{"formula": "ordered BaZr₀.₇₅Ti₀.₂₅O₃ (100)", "sg": "I4mm", "case": "top layer Zr₃TiO₈, then Ba₄O₄, from the bulk band edges", "xc": "r2SCAN meta-GGA", "ionization energy [eV]": 6.0}
{"formula": "wurtzite AlN", "sg": "P6₃mc", "case": "Sc(Al)-Ca(Al) complex", "xc": "PBE0", "transition level ε(0/+) measured from the VBM [eV]": 0.84, "acceptor ionization energy (-/0) [eV]": 1.38}
{"formula": "La2MgRh0.5Ti0.5O6", "sg": "P21/c", "case": "random alloy", "xc": "r2SCAN meta-GGA", "alloy mixing energy E_mix [meV/atom]": 1.1, "regular solution parameter Ω [eV per shared site]": 0.044, "net spin magnetization [Bohr magnetons per atom]": 0.05, "ρ_calc [g cm⁻³]": 6.41, "(V − V_Vegard)/V_Vegard [%]": 0.0}
{"formula": "GeS₂", "sg": "P4₂/nmc", "xc": "r2SCAN+rVV10 with HSE06 band edges", "remark": "only lower bounds", "p-type pinning level above the valence band edge [eV]": -0.67, "E_C − E_F at the n-type dopability limit [eV]": -0.41}
{"formula": "Sc5NiPd4", "sg": "P4/mmm", "case": "(110) surface, ending in Sc5NiPd4 over Sc5NiPd4", "xc": "r2SCAN meta-GGA", "scalar surface stress ½ Tr f (positive if tensile) [N/m]": 1.6}
{"formula": "rock-salt YTe (100)", "sg": "Fm-3m", "case": "top layer YTe, then YTe", "xc": "r2SCAN+rVV10", "surface energy γ [J/m2]": 0.5}
{"formula": "MgZnSi2As4", "sg": "I-4", "case": "neutral Mg vacancy, Mg-rich", "xc": "r2SCAN meta-GGA", "formation energy without structural relaxation [eV]": 3.81}
{"formula": "Ca₂NbMoO₆ (11-1)", "sg": "C2/m", "case": "top layer O, then NbMoO₂, from the bulk band edges", "xc": "HSE06 hybrid DFT", "ionization energy [eV]": 4.1}
{"formula": "ordered MgTe₀.₇₅S₀.₂₅", "sg": "Pmn2₁", "case": "Tb(Mg), site 4b at 0.23 0.68 0.0, in the growth that favours it most", "xc": "r2SCAN+rVV10 with HSE06 band edges", "remark": "further charges may be stable", "defect formation energy at the valence band maximum (q = +1) [eV]": -1.12, "defect formation energy at the valence band maximum (q = 0) [eV]": 1.50, "defect formation energy at the valence band maximum (q = -1) [eV]": 5.17, "defect formation energy at the valence band maximum (q = -2) [eV]": 8.75}
{"formula": "Y2V2O7", "sg": "Fd-3m", "xc": "r2SCAN+U", "magnetic moment on the vanadium atom [μB]": 0.85}
{"formula": "La₂MoO₅ (101)", "sg": "I4/m", "case": "top layer O, then LaO", "xc": "r2SCAN+U", "scalar surface stress ½ Tr f (positive if tensile) [N/m]": 0.0}
{"formula": "ordered KMgAs₀.₅P₀.₅", "sg": "P4mm", "case": "V(P), in the growth that favours it most", "xc": "r2SCAN+rVV10 with HSE06 band edges", "defect formation energy at the valence band maximum (q = +3) [eV]": -0.38, "defect formation energy at the valence band maximum (q = +2) [eV]": -0.59, "defect formation energy at the valence band maximum (q = +1) [eV]": -0.10, "defect formation energy at the valence band maximum (q = 0) [eV]": 1.85, "defect formation energy at the valence band maximum (q = -1) [eV]": 4.38, "defect formation energy at the valence band maximum (q = -2) [eV]": 7.15}
{"formula": "Y₂MoO₃(SeO₃)₃", "sg": "P-1", "case": "N(O), site 2i at 0.08 0.6 0.38", "xc": "r2SCAN with HSE06 band edges", "number of unpaired spins in charge state +1": 0.00, "number of unpaired spins in charge state 0": 1, "number of unpaired spins in charge state -1": 0.00}
{"formula": "Ca₆GaN₅", "sg": "P6₃/mcm", "case": "La(Ca)", "xc": "r2SCAN with HSE06 band edges", "transition level ε(0/+) measured from the VBM [eV]": 1.60, "donor ionization energy (0/+) [eV]": 0.03}
{"formula": "monoclinic HfO2", "sg": "P21/c", "case": "interstitial H next to interstitial N", "xc": "HSE06 hybrid DFT", "remark": "H_i–N_i(-2) can rearrange into a lower defect; the host may rearrange around H_i–N_i(-2); the host may rearrange around H_i–N_i(-4); H_i–N_i(-4) may not be converged; H_i–N_i can rearrange into a lower defect", "transition level ε(4-/2-) measured from the VBM [eV]": 5.14, "transition level ε(4-/2-) measured down from the CBM [eV]": 0.55}
{"formula": "delafossite CoPdO₂ (01-12)", "sg": "R-3m", "case": "top layer O, then CoPd", "xc": "r2SCAN+U", "Δz of surface O (positive away from the slab center) [Å]": -0.04}
{"formula": "PtS", "sg": "P4₂/m", "case": "Hᵢ", "xc": "r2SCAN with HSE06 band edges", "transition level ε(0/+) measured from the VBM [eV]": 1.21, "donor ionization energy (0/+) [eV]": 0.04}
{"formula": "BaYAgSe₃ (10-1)", "sg": "P2₁/m", "case": "top layer Ba, then Se, from the bulk band edges", "xc": "r2SCAN+rVV10", "EA [eV]": 1.7}
{"formula": "Ba2ScGaO5", "sg": "Imma", "case": "(121) surface, ending in Sc2O3 over O, from the bulk band edges", "xc": "HSE06 hybrid DFT", "EA [eV]": 1.5}
{"formula": "NiMn₂O₆ (10-11)", "sg": "P-31m", "case": "top layer O, then O and Mn", "xc": "r2SCAN meta-GGA", "scalar surface stress ½ Tr f (positive if tensile) [N/m]": 2.0}
{"formula": "ordered Ga₀.₂₅Al₀.₇₅N", "sg": "Cm", "case": "Mg(Al), site 2a at 0.75 0 0.08", "xc": "r2SCAN with HSE06 band edges", "remark": "further charges may be stable", "number of unpaired spins in charge state 0": 1, "number of unpaired spins in charge state -1": 0.00}
{"formula": "hexagonal La₂O₃", "case": "V(O)-mediated S(O) diffusion, charge state +2", "xc": "HSE06 hybrid DFT", "migration energy for two-dimensional diffusion in the (0 0 1) plane [eV]": 1.47}
{"formula": "TlHgAsS3", "sg": "Cmce", "case": "(111) surface, ending in S over TlS, from the bulk band edges", "xc": "HSE06 hybrid DFT", "EA [eV]": 3.7}
{"formula": "CuAlSe₂ (100)", "sg": "P4₂/m", "case": "top layer a half layer of Cu, then Se, from the bulk band edges", "xc": "HSE06 hybrid DFT", "EA [eV]": 3.1}
{"formula": "CsScUSe5", "sg": "Cmcm", "case": "(010) surface, ending in 2 Se over Cs", "xc": "r2SCAN+rVV10", "surface energy γ [J/m2]": 0.3}
{"formula": "BaAg₂MnV₂O₈ (0001)", "sg": "P-3", "case": "top layer a half layer of Ba, then O", "xc": "r2SCAN+U", "site-projected magnetic moment of the outermost Mn atoms [μB]": 4.14}
{"formula": "Ba₃Ga₃N₅ (001)", "sg": "C2/c", "case": "top layer a half layer of Ba, then N, from the bulk band edges", "xc": "r2SCAN meta-GGA", "ionization energy [eV]": 2.4}
{"formula": "Cu₇Ag", "sg": "Fm-3m", "case": "dilute Si dopant", "xc": "r2SCAN meta-GGA", "remark": "it replaces Ag", "enthalpy of dissolution per solute atom at saturation [eV]": -0.37, "ΔV on adding the solute [Å³ per solute atom]": -5.9}
{"formula": "Tb2Ti2O5S2", "sg": "I4/mmm", "case": "N on O's site, site 8g at 0 0.5 0.1, in the growth that favours it most", "xc": "r2SCAN with HSE06 band edges", "remark": "further charges may be stable", "defect formation energy at the valence band maximum (q = +1) [eV]": 3.09, "defect formation energy at the valence band maximum (q = 0) [eV]": 2.12, "defect formation energy at the valence band maximum (q = -1) [eV]": 2.21}
{"formula": "CdSe", "sg": "P6₃mc", "case": "F(Se), site 2b at 1/3 2/3 0.44", "xc": "DD-RSH-CAM", "transition level ε(0/+) measured from the VBM [eV]": 2.04, "donor ionization energy (0/+) [eV]": 0.02}
{"formula": "1T-ZrS₂", "sg": "P-3m1", "case": "Ta(Zr)", "xc": "r2SCAN+rVV10 with HSE06 band edges", "remark": "further charges may be stable", "number of unpaired spins in charge state +1": 0.00, "number of unpaired spins in charge state 0": 1}
{"formula": "ZnInGaO4", "sg": "R3m", "case": "N on O's site, site 3a at 0 0 0.1", "xc": "HSE06 hybrid DFT", "zero-phonon line for hole capture in charge state -1 [eV]": 2.29, "reorganization energy for hole capture by the q = -1 defect [eV]": 0.96, "mean phonon energy E_ph for capture of a hole by the -1 charge state [meV]": 53, "lower-bound Huang-Rhys factor for capture of a hole by the defect with charge -1": 18.0, "classical activation energy for non-radiative capture of a hole by the defect with charge -1 [eV]": 0.47, "luminescence peak if a centre of charge -1 captures a hole radiatively [eV]": 1.34}